Calculated properties

Within DFT-HSE06, CuInGeSe4 (space group I-4) is found to have a lattice thermal conductivity along a at 300 K by the Boltzmann equation in HSE06 of 4.13 W/(m K), a lattice thermal conductivity along b at 300 K by the Boltzmann equation in HSE06 of 4.13 W/(m K), a lattice thermal conductivity along c at 300 K by the Boltzmann equation in HSE06 of 6.61 W/(m K), a free path beyond which half of the heat is carried at 300 K by the Boltzmann equation in HSE06 of 96.3 nm, a mean lattice thermal conductivity with one isotope of each element at 300 K by the Boltzmann equation in HSE06 of 5.02 W/(m K) and a share of the heat-carrying phonons' scattering that is by four-phonon collisions at 300 K by the Boltzmann equation in HSE06 of 15.6 %.
CoTa₆C₃S₆ (space group C2/m) was studied in DFT-r2SCAN, where its volume equals 15.0 Å³ per atom.
Within Boltzmann equation in r2SCAN, with K's mass set to 137.3, K₂MnCr₂S₆ (space group C2/m) (temperature: 300, mass of: K, mass: 137.3) (remark: without scattering by spins) is found to have a mean lattice thermal conductivity at 300 K by the Boltzmann equation in r2SCAN, with one element's mass changed of 4.57 W/(m K), a lattice thermal conductivity in its best direction at 300 K by the Boltzmann equation in r2SCAN, with one element's mass changed of 6.50 W/(m K), a lattice thermal conductivity in its worst direction at 300 K by the Boltzmann equation in r2SCAN, with one element's mass changed of 1.35 W/(m K), a ratio of the best direction's lattice thermal conductivity to the worst's at 300 K by the Boltzmann equation in r2SCAN, with one element's mass changed of 4.82, a mean lattice thermal conductivity with one isotope of each element at 300 K by the Boltzmann equation in r2SCAN, with one element's mass changed of 4.63 W/(m K) and a lattice thermal conductivity along a at 300 K by the Boltzmann equation in r2SCAN, with one element's mass changed of 6.50 W/(m K).
Within DFT-r2SCAN, Rh₆Zn₅Ga (space group Cmmm) is found to have a phonon-limited resistivity at 300 K along the best direction in r2SCAN, with any correction for spin-orbit coupling of 4.06 μΩ cm.